First-principles data

Formula  System  Theory  Remark  Total ionization cross section at an incident electron energy of 70 eV [Å²]  Total ionization cross section at an incident electron energy of 100 eV [Å²]  Total ionization cross section at an incident electron energy of 200 eV [Å²]  Total ionization cross section at an incident electron energy of 500 eV [Å²]  Total ionization cross section at an incident electron energy of 1000 eV [Å²]
gaseous SiH2(AsH3)  name: (arsine)dihydridosilicon  binary-encounter-Bethe (BEB) theory on G0W0 levels//ωB97X-D3(BJ)  not checked against measurements  10.5  9.50  6.81  3.70  2.17